According to r2SCAN, Pd2MgCa2 (Immm) (remark: not checked against measurements) has a ρ₀λ product along a (constant mean free path approximation) of 12.7 ×10⁻¹⁶ Ω m², a b-axis ρ₀λ figure of merit in the constant-mean-free-path approximation of 13.8 ×10⁻¹⁶ Ω m², a ρ₀λ product along c (constant mean free path approximation) of 17.4 ×10⁻¹⁶ Ω m² and an orientation-averaged ρ₀λ figure of merit in the constant-mean-free-path approximation of 14.4 ×10⁻¹⁶ Ω m².